zinc-blende indium phosphide (space group F-43m), Bi_In, spin state with total moment 0 μB for defect charge +2 and 1 μB for defect charge +1
functional: HSE
remark: from an extrapolated curve; such barriers missed their lab check, and real ones can be far lower
classical activation energy for electron capture at charge +2, from the CC diagram: 0.74 eV

amorphous In-Ga-Zn oxide (In:Ga:Zn = 5:1:6), In atom (bonded to 5 O at 2.07 to 2.29 Å), defect-free, quenched sample 5
functional: r²SCAN
remark: such values missed their lab check, which had only other elements; a learned potential made the glass
indium-115 quadrupolar coupling C_Q: -243 MHz
electric-field-gradient (EFG) asymmetry η: 0.48

reaction AlI3* → AlI2* + I* on Al-terminated θ-CuAl2(001) precovered with 2.2 Me-amd per nm², 1.83 nm² cell, Me-amd: N,N'-dimethylacetamidinate
functional: harmonic transition-state theory on RPBE//rev-vdW-DF2
remark: the layer has a lower arrangement that the search missed; the layer rearranges into a higher form than its reference, and a lower one may exist; may be too fast, as any rise to the separated fragments isn't counted
common logarithm of the reaction probability per surface collision from the gas phase at 300 °C, layer blocking not included: -4.6

α-cristobalite SiO2(101) slab with single (Q3) silanols at a coverage of 4.9 nm⁻², Cl atom (in C3H9ClSbSeSi; bonded to Sb) of the adsorbed product of the step O-SbCl2* + Se(SiMe3)2 → O-SbCl(Se(SiMe3))* + SiMe3Cl (earlier: SbCl3 binds at O-H and loses Cl as HCl), surface coverage 0.61 nm⁻²
functional: r²SCAN ΔSCF on r²SCAN+rVV10 geometries
remark: its lab check passed, but had no case like this; the product may have lower forms; less sure, as electrons probably drifted into a level that the hole pulls down
E_B(Cl 2p3/2) (adsorbate-free surface E_vac = 0, calibrated to one experimental line): 204.44 eV

Y2Si2O7 glass, reaction Si-O + HF → Si-F + H-O of one molecule with one Si-O bond, for one representative 1.64 Å Si–O bond, attacked Si coordinated by 4 O, leaving O by 2 Si, Si–O–Si angle 134°
functional: transition-state theory on r²SCAN+rVV10
remark: not checked against measurements; a learned potential made the glass; other bonds change too; may be several orders of magnitude too high; the search is unsure in glasses with a metal; includes the molecule's move from another atom, where it may react more easily; rough, as the saddle's unstable mode wasn't resolved; leaves out any barrier to the bond's final parting; no tunnelling or back reaction
log10 of the rate constant in s⁻¹ from the pre-reaction complex at 25 °C: 10.3

cluster of 2 Ru atoms on Si(111) terminated by a single H on each top Si atom, putative global minimum, including any reaction with the surface
functional: GGA-PBEsol
remark: the same calculation in r2SCAN+rVV10 missed its lab check; an atom lies within the surface; the lowest form lies wholly beneath the top layer; it reacts with the surface, and a lower structure may well be missing
energy per atom to break the cluster up completely into isolated adatoms on the surface: 0.40 eV
formation energy per metal atom (reference: bulk metal): 1.09 eV
E_b/n relative to isolated gas-phase atoms (positive = bound): 6.68 eV

Cu diffusion along the Σ5 (210)[001] symmetric tilt grain boundary in fcc Rh
functional: GGA-PBEsol
remark: the same calculation in r2SCAN missed its lab check
activation energy Q for diffusion parallel to [001], incl. any defect formation: 1.75 eV
activation energy Q for diffusion parallel to [1-20], incl. any defect formation: 2.27 eV
activation energy difference relative to bulk diffusion, along the easiest direction: -2.03 eV
activation energy in the easiest direction minus the bulk value, plus the segregation energy: -2.29 eV

restructured C54 TiSi2(001) with 23.0 O nm⁻² adsorbed on the initially bare surface, reaction O(g) → O(surface), surface unit cell of 1.57 nm²
functional: rev-vdW-DF2//r²SCAN+rVV10
remark: not checked against measurements; a rebuilt layer, which a real surface needn't reach
mean differential reaction energy over the range from zero to this coverage: -7.24 eV

Re adatom on Cu(111)
functional: r²SCAN+rVV10
remark: this method missed its lab check on metal adatoms
E_b of the adatom relative to the free atom (negative = bound): -3.130 eV

zinc-blende SiGe (space group F-43m), P on Ge's site next to interstitial O, an ordered alloy, charge -1, C2v symmetry, local vibrational mode: the 8th highest of 8, in a phonon gap
functional: r²SCAN
fractional contribution of the defect's oxygen atom to the kinetic energy of the mode: 0.30
fractional contribution of the defect's phosphorus atom to the kinetic energy of the mode: 0.07
kinetic energy fraction of the mode localized on the larger contributor of the 2 Si neighbors at 2.28 Å from the defect P: 0.04
fraction of the mode's kinetic energy on a Si atom 2.28 Å from the defect's P atom (smaller fraction of 2 such atoms): 0.04
tilt of the defect O atom's oscillation direction away from ⟨110⟩: 0 degrees

Zr–N hydrolysis step in wet etching of surface-oxidized zirconium nitride by pure water (ZrF3-NH2 cluster), hydrolysis pathway, in pure water, 3 extra water molecules treated explicitly
functional: ωB97M-V/C-PCM//B3LYP-D4
remark: this method missed its lab check; includes the metal's uptake of water; the metal may hold too few waters
Gibbs free energy of the reactant complex relative to the separated reactants at 25 °C: -176.9 kJ mol⁻¹
activation free energy ΔG‡ for breaking the Zr-N bond at 25 °C (referenced to infinitely separated reactants): -127.5 kJ mol⁻¹
Gibbs free energy change from the separated reactants to the product complex at 25 °C: -177.1 kJ mol⁻¹

BaZrO3 perovskite with 2 Al on Zr sites and 1 oxygen vacancy per 8 f.u., lowest-energy configuration found, zero stress, Amm2, pseudocubic axes a ≤ b ≤ c
functional: r²SCAN+rVV10
remark: this method missed its lab check; its symmetry isn't settled
soft-mode frequency along the a axis: 130 cm-1
soft-mode frequency (E ∥ b): 130 cm-1
soft-mode wavenumber along c: 116 cm-1
Δε_soft/ε_ion along a: 0.14
fraction of the b-axis ionic permittivity due to the soft mode: 0.14
soft-mode fraction of the ionic dielectric constant along c: 0.52

clean RuAl(110) surface, ordered monolayer of the carboxylic acid C3H6O2 (R-COOH → RCOO* + ½ H2, R = ethyl), 3.19 molecules per square nanometre, with 2 in the computational cell
functional: r²SCAN+rVV10 on rev-vdW-DF2 geometries
remark: not checked against measurements; r2SCAN+rVV10's magnetism here may be an artefact
per-molecule reaction energy ΔE_r (from the uncoated surface and gaseous reactant, ΔE_r < 0 favorable): -1.50 eV
work function of the bare surface: 4.82 eV

gaseous TiF(NH2), name: amidofluorotitanium
functional: G0W0@ωB97X-D3(BJ)//ωB97X-D3(BJ)
remark: not checked against measurements
E_B of occupied level 1 (numbered from the HOMO, degenerate levels grouped): 7.1 eV
E_B of occupied level 2 (numbered from the HOMO, degenerate levels grouped): 8.4 eV
E_B of occupied level 3 (numbered from the HOMO, degenerate levels grouped): 9.8 eV
E_B of occupied level 4 (numbered from the HOMO, degenerate levels grouped): 12.8 eV
E_B of occupied level 5 (numbered from the HOMO, degenerate levels grouped): 13.9 eV
E_B of occupied level 6 (numbered from the HOMO, degenerate levels grouped): 14.4 eV

porous organosilicate glass (SiCOH) with a CH3:Si ratio of 2:3 (Si27C18O45H54 model), reaction Si-CH3 + H2S → Si-SH + CH4 of one molecule with one Si-CH3 bond, for one 1.84 Å Si–C bond selected for low transition-state energy, attacked Si coordinated by 3 O and 1 C, leaving C by 3 H and 1 Si, at 111°, 111° and 112° to the breaking bond
functional: r²SCAN on r²SCAN+rVV10 geometries
remark: the same calculation in r2SCAN+rVV10 missed its lab check on reaction energies; the glass is a bond-switching model
overall reaction energy from the separated molecule and glass to the reacted glass and gaseous by-product (negative if exothermic): -0.63 eV

gaseous InCl3(OMe2), name: trichloro(dimethyl ether)indium
functional: binary-encounter-Bethe (BEB) theory on G0W0 levels//ωB97X-D3(BJ)
remark: this method missed its lab check
total electron-impact ionization cross section at the peak: 21.5 Å²

bixbyite In2O3 (space group Ia-3), Ca on In's site, on the In site with 6 O neighbours at a mean 2.18 Å, net spin 1 μB at charge 0 and 0 μB at charge -1
functional: HISS + one-dimensional multiphonon theory with HSE06 coupling
remark: the same atoms are lower as another defect; the host also self-traps holes; from an extrapolated curve; near or past the s-wave limit, so it only shows fast capture; such values missed their lab check badly, and real capture can be far faster
hole capture cross-section σ_p at 300 K via direct multiphonon emission, defect charge q = -1 before capture: 2.3e-13 cm²

tetragonal P42/nmc ZrO2 with Ca and W substituting 3.12% and 3.12% of the cations, respectively, fully relaxed, single Zr30CaWO64 SQS
functional: HSE06 on r²SCAN+rVV10 geometries
remark: the same calculation in r2SCAN+rVV10 missed its lab check
energy difference from the polar Pca2_1 phase, E − E(Pca2_1): 15.6 meV per formula unit

2H-phase MoTe2 (P63/mmc) with 6.25% substitution of F for Te (dopant density 1.6×10²¹ cm⁻³), bulk layered material, dopants in the neutral charge state, periodically repeated, pristine-host r2SCAN+rVV10 cell, 3m point symmetry at the dopant site, without SOC
functional: r²SCAN on r²SCAN+rVV10 geometries
remark: not checked against measurements; another form is close in energy, and other methods may prefer it
calculated average majority-spin in-gap impurity band energy relative to the VBM: 0.52 eV
calculated lower edge of the spin-up (majority) impurity band in the bandgap relative to E_V: 0.09 eV
calculated in-gap IB maximum, E_max − E_v (majority spin): 0.97 eV
fractional occupation of the majority-spin impurity band in the band gap: 42 %
percentage fluorine character of the dopant-induced in-gap band in the majority spin channel: 1 %
contribution from the neighbours of F to the impurity band in the band gap (majority spin): 70 %

aqueous-phase Sc–N bond scission by HF + H3O⁺ in the ScN model cluster ScCl2(H2O)-NHSc(OH)2(H2O), 3 additional explicit water molecules, 1 M preassociated etchant, incoming ligand binds to the metal first
functional: PBE0-D3(BJ)/SMD//B3LYP-D4
remark: this method missed its lab check; no saddle was found, so a constrained structure stands in for it; a structure keeps a stray imaginary mode; includes the metal's uptake of water; the metal may hold too few waters; forms with a further bridge, which can be much lower, were left out
G_rel(TS2) at 25 °C (Sc–N bond rupture, isolated reactants = 0): -106.5 kJ mol⁻¹

SiClI2* → SiI2* + Cl* on the Sc/Si-terminated ScSi(010) surface (lattice constants c < a < b)
functional: r²SCAN+rVV10//rev-vdW-DF2
remark: the same calculation in rev-vdW-DF2 missed its lab check; a reactant or product has no intact minimum; further bonds break past the saddle
activation barrier relative to the adsorbed reactant: 0.52 eV

organosilicate glass (SiCOH) with CH2 as a quarter of its bridges (modelled as Si32C16O48H32), reaction Si-O + CH3OH → Si-OCH3 + H-O of one molecule with one Si-O bond, at one 1.64 Å bond picked for a low product, with the attacked Si bonded to 3 O and 1 C, and the leaving O to 2 Si at an angle of 135° to the bond
functional: PBE0-D3(BJ) on r²SCAN+rVV10 geometries
remark: not checked against measurements; the glass is a bond-switching model
ΔE(free molecule + empty glass → pre-reaction complex): -0.43 eV

corundum (alumina), F_O-F_O pair, charge +1, spin 1/2, about C2 symmetry, nucleus: O with 4 Al at 1.80 to 1.99 Å, 1.8 Å from the atom with the most spin, mean of 2 alike, the lower in isotropic coupling's size of 2 such
functional: r²SCAN on HSE06 geometries
remark: this charge is never the stable one
nuclear quadrupole coupling constant of ¹⁷O: 2.08 MHz
net unpaired spin inside the atomic Voronoi polyhedron: 0.004 electrons

a free-standing (101) film of 8 cation layers cut from non-polar orthorhombic (Pbcn) Hf0.5Zr0.5O2, indexed on a 4.9 × 5.7 × 5.2 Å cell, Hf and Zr in alternate planes, with 3 H2O taken up on each face per 41 Å² cell
functional: one-shot HSE06 on r²SCAN+rVV10 orbitals and geometries
remark: not checked against measurements; sensitive to the arrangement of H; the k-mesh can miss a band edge
VBM depth below the mean vacuum level of the two faces: 7.00 eV
EA (average of both surfaces): 0.73 eV
calculated band-gap energy (counting any surface states): 6.3 eV